First-principles data

formula, symmetry, system, method, remark, result
gas-phase reaction Ta(NtBu)(NEt2)3 + SiH4 → Ta(NtBu)H(NEt2)2 + SiH3(NEt2), -, -, ωB97M-V, not checked against measurements, "one-step activation enthalpy at 298 K relative to the separated reactants 54.8 kJ mol⁻¹; ΔG^‡ at 298 K, 1 bar for one step, referenced to isolated reactants 109 kJ mol⁻¹; ΔG^‡ at 500 K, 1 bar for one step, referenced to isolated reactants 145 kJ mol⁻¹; ΔG^‡ at 700 K, 1 bar for one step, referenced to isolated reactants 180 kJ mol⁻¹; entropy of the transition state relative to the separated reactants at 298 K and 1 bar, single step -181 J/(mol K)"
InGaZnO4, P2/m, "interstitial N, Ga and Zn ordered in rows, charge +1, spin 1, about Cs symmetry, nucleus: N with 1 O at 1.24 Å and 2 In at 2.26 Å, part of the defect and with the most spin", DD-PBE0 on HSE06 geometries, this charge is never the stable one, ¹⁴N Fermi contact hyperfine constant 20.6 MHz; ¹⁴N anisotropic hyperfine constant b (A∥ = a + 2b) -17.3 MHz; ¹⁴N nuclear quadrupole coupling constant 1.55 MHz; N↑ − N↓ in the atom's Voronoi cell 1.195 electrons
"Si(100)-(2×1), with one Br on each dimer atom", -, "etch step (*Si)2SiBr2 + Br(g) → (*Si)SiBr3 + *Si• (Br• breaking the Si-Si back bond; once the site has reacted with 1 Br2), 1.18 nm² cell", r²SCAN+rVV10, this method missed its lab check on barriers; a barrierless path may exist; a lower path may exist; includes the strain of a crowded layer; one ligand starts as a bridge to another atom; other bonds change too; semilocal DFT tends to lower or remove radicals' barriers; the saddle covers only part of the step; without the halogen atom's spin-orbit coupling, ΔETS (relative to the separated reactants) 0.16 eV
"initially bare rutile TiO2(110), after replacing 3.5 O per nm² by 2 Cl each", -, 1.15 nm² cell, rev-vdW-DF2//r²SCAN+rVV10, sensitive to the slab's thickness, ΔE_vac vs. the unmodified surface (referenced to the potential deep in the slab) 0.96 eV
overall reaction MoCl4(g) + 4 Al(CH3)3(g) → Mo(s) + 4 Al(CH3)2Cl(g) + 2 C2H6(g), -, -, ωB97M(2) with measured sublimation enthalpies, the same calculation in ωB97M-V missed its lab check, ΔrH(298 K) -6.18 eV
an extra Sb atom in hydrogenated amorphous silicon carbonitride (SiCN:H) with 39% H, -, Fermi level at mid-gap, r2SCAN, not checked against measurements; the glass is a bond-switching model, charge state with the lowest formation energy 0.00 e
an isolated pair of neutral Pd and Ir atoms, -, "lowest electronic state found, relative to the separate atoms", scalar-relativistic PBE0, "not checked against measurements; lacks spin-orbit coupling, which matters here", V(r = 1.8 Å) 3.207 eV; V(r = 2 Å) -0.600 eV; V(r = 2.2 Å) -1.753 eV
tetragonal Hf0.5Zr0.5O2 in P42/nmc with La at 12.5% and Ce at 6.25% of the cation sites and O vacancies at 3.12% of the O sites for charge neutrality, -, "fully relaxed, single Hf13Zr13La4Ce2O62 SQS", r²SCAN+rVV10, "the tetragonal cell is distorted, and is tetragonal only on average", ⟨Z*⟩ of La 4.23 e; ⟨Z*⟩ of Hf 5.27 e; ⟨Z*⟩ of Zr 5.39 e; ⟨Z*⟩ of Ce 5.29 e; ⟨Z*⟩ of O -2.68 e
"a single Au adatom on bare θ-TaN(0001), ending in Ta", -, -, rev-vdW-DF2, the same calculation in r2SCAN+rVV10 missed its lab check on metal adatoms, "E_ads (vs. isolated atom, negative = bound) -4.333 eV"
Mg-for-Mo substitution in a freestanding 2H-phase MoTe2 monolayer, -, -, HSE06, "such sites, shapes and spins missed their lab check", "Mg–Te bond length to the nearest neighbor (q = +1) 2.81 Å; q_Bader(Mg), charge state +1 1.60 e; Mg–Te bond length to the nearest neighbor (q = 0) 2.79 Å; q_Bader(Mg), charge state 0 1.60 e; M_tot (spin only, q = -1) 3 μ_B; Mg–Te bond length to the nearest neighbor (q = -1) 2.85 Å"
RuO4 adsorbed on Al-terminated RuAl(100) precovered with 6.5 CH3 per nm², -, 1.07 nm² cell, r²SCAN+rVV10//rev-vdW-DF2, "the same calculation in rev-vdW-DF2 missed its lab check on clean surfaces; the surface itself rearranges; the layer rearranges into a higher form than its reference, and a lower one may exist", energy of adsorption (negative = exothermic) -7.15 eV; change in E_ads with respect to the pristine surface (positive = less strongly bound) 1.13 eV
gas-phase dissociative ionization e⁻ + SiMe2Cl2 → SiMe2Cl + Cl⁺ + 2 e⁻, -, -, PBE0-D3(BJ)//ωB97X-D3(BJ), not checked against measurements, minimum energy thermochemically required for the reaction at 0 K 17.80 eV
gas-phase reaction ZrCl3(SH) → ZrCl3 + SH, -, -, a collision-limit estimate on ωB97M(2)//PBE0-D3(BJ), not checked against measurements, log10 of the upper limit to the high-pressure-limit rate constant (s⁻¹) at 200 °C -22.7; log10 of the upper limit to the high-pressure-limit rate constant (s⁻¹) at 300 °C -15.8; log10 of the upper limit to the high-pressure-limit rate constant (s⁻¹) at 400 °C -10.9
amorphous oxide with a metal composition of In:Ga:Zn = 1:3:6, -, "O atom (of a hydroxyl; neighbours Zn at 2.04 Å (which has 5 O), Zn at 2.09 Å (4 O), In at 2.15 Å (6 O); H at 1.028 Å; 1.03 Å from the defect) at interstitial H (charge +1; as a hydroxyl; nearest metals Zn at 2.5 Å, Zn at 2.7 Å, In at 2.7 Å, Zn at 2.7 Å and Ga at 2.8 Å)", LAK on r²SCAN geometries, "such values missed their lab check; a learned potential made the glass; includes a lasting rearrangement of the glass; the sign means little, as η is near 1", ¹⁷O quadrupolar coupling constant C_Q 3.90 MHz; asymmetry parameter of the nuclear quadrupole interaction 0.93
La3RuI3, P21/m, "r2SCAN structure, axes b < a < c", r²SCAN + SOC + Boltzmann transport with a constant mean free path, "the same calculation in r2SCAN missed its lab check; without dispersion, so weakly bound layers or chains may lie too far apart; its Fermi surface is small, so slight doping could change this greatly; it has a gap, or nearly one, in some functional, so may be no metal; so anisotropic that a polycrystal's value can lie far from the mean", apparent carrier conc. n_Hall at 295 K (from magnitude of avg. RH) 0.0155 ×10²² cm⁻³; Hall mobility at 295 K normalized to a 1 nm mean free path 17.8 cm²/Vs
the gas-phase dissociation RuO2F2⁺ → RuO2F⁺ + F, -, -, ωB97M-V//ωB97X-D3(BJ), not checked against measurements; the double hybrid and the other functionals disagree; a ground state's spin is unsure, 0 K dissociation energy 2.89 eV
gaseous Ta(CF3)F4, -, name: tetrafluoro(trifluoromethyl)tantalum, ωB97X-D3(BJ), -, Hirshfeld charge of the tantalum atom 0.91 e; trifluoromethyl group charge (Hirshfeld) -0.11 e; algebraically smallest Hirshfeld (stockholder) charge on one fluorine atom bound solely to the central tantalum -0.21 e; highest Hirshfeld atomic charge of a terminal fluorine bound to the central tantalum -0.19 e
"α-cristobalite SiO2(101) with 4.9 F per nm², after replacing 1.8 O per nm² by 2 F each", -, 1.63 nm² cell, r²SCAN+rVV10, -, "pre-modification mean Bader charge of surface Si that becomes bonded to 1 added F 3.37 e; final-state mean Bader charge of surface silicon bonded to 1 added F 3.38 e; mean d(Si–O) of intact back bonds, pre-modification, surface Si receiving 1 added F 1.612 Å; mean bond distance from surface Si carrying 1 added F to its back-bonded O neighbors, intact bonds, after modification 1.604 Å"
H atom adsorbed on Rh(111) at a H precoverage of 7.6 nm⁻², -, 1.57 nm² surface supercell, r²SCAN+rVV10//rev-vdW-DF2, the same calculation in rev-vdW-DF2 missed its lab check on clean surfaces; the slab's lower magnetic state isn't used; the clean surface's cell may differ in width, change in E_ads with respect to the pristine surface (positive = less strongly bound) 0.02 eV
amorphous oxide with a metal composition of In:Ga:Zn = 1:1:4, -, "Zn atom (bonded to 3 O; to 4 O without the defect; 1.78 Å from the defect) at an O vacancy (charge 0; the missing O was bonded to 4 Zn; nearest metals Zn at 1.5 Å, Zn at 1.8 Å, Zn at 1.9 Å, Zn at 2.8 Å and Zn at 3.3 Å)", HSE06 on r²SCAN geometries, "such values missed their lab check; a learned potential made the glass; the sign means little, as η is near 1", ⁶⁷Zn C_Q -14.2 MHz
amorphous oxide with a metal composition of In:Ga:Zn = 5:1:6, -, "O atom (of a hydroxyl; neighbours Zn at 2.05 Å (which has 4 O), In at 2.37 Å (5 O), In at 2.41 Å (6 O); H at 0.970 Å; 0.97 Å from the defect) at interstitial H (charge -1; as a hydroxyl; nearest metals Zn at 2.4 Å, Zn at 2.5 Å, In at 2.6 Å, In at 2.6 Å and In at 3.1 Å)", LAK on r²SCAN geometries, "such values missed their lab check; a learned potential made the glass; it may ionize in a larger cell; metals trap two of the electrons, and in HSE06 such forms are almost never as stable as charge +1; includes a lasting rearrangement of the glass", ¹⁷O quadrupolar coupling constant C_Q -6.75 MHz; asymmetry parameter of the nuclear quadrupole interaction 0.38
AlSb, -, H(Sb), r²SCAN+rVV10 with HSE06 band edges, "spin-orbit coupling matters here, and is left out; a charge may not be stable", acceptor level (−1/0) above Ev 0.96 eV; acceptor level (−1/0) below Ec 0.80 eV; double acceptor level (−2/−1) above Ev 1.03 eV; double acceptor level (−2/−1) below Ec 0.73 eV
Al3Zr, I4/mmm, "Zr(Al), D0_23 structure, Wyckoff multiplicity 4, site symmetry -4m2", PBEsol + dilute-defect thermodynamics, not checked against measurements, "E_f^eff (300 °C, stoichiometric) 1.92 eV; effective defect formation energy E_f,eff from the local Arrhenius slope of concentration at 300 °C, off-stoichiometric with 0.2 at.% excess Al 3.80 eV; effective defect formation energy E_f,eff from the local Arrhenius slope of concentration at 300 °C, off-stoichiometric with 0.2 at.% excess Zr 0.33 eV"
amorphous oxide with a metal composition of In:Ga:Zn = 10:1:1, -, "In atom (bonded to 6 O at 2.09 to 2.42 Å), defect-free quenched configuration #1", r²SCAN with semicore states, "such values missed their lab check, which had only other elements; a learned potential made the glass", quadrupole coupling constant C_Q of ¹¹⁵In 117 MHz